Calculated properties

freestanding anatase-phase (I41/amd) TiO2 nanosheet with (101) faces and 6 cation layers, 2×1, no adsorbates, 1 La_Ti + 1 F_O / 39 Å², dopants in cation layer 2 counted from the surface
functional: r2SCAN+rVV10
remark: this method missed its lab check
segregation energy from the film's middle (negative if favorable): -0.239 eV per La

polar o-phase (Pca21) ZrO2 (010) film with 6 layers of metal ions and vacuum on both sides, polar axis [001], bare (2×1) slab, 2 La on Zr sites and 1 oxygen vacancy per 54 Å², dopants in the 2nd cation layer
functional: r2SCAN on r2SCAN+rVV10 geometries
remark: the same calculation in r2SCAN+rVV10 missed its lab check; the doped film is only metastable with the dopants in the middle
segregation energy from the film's middle (negative if favorable): -0.038 eV per La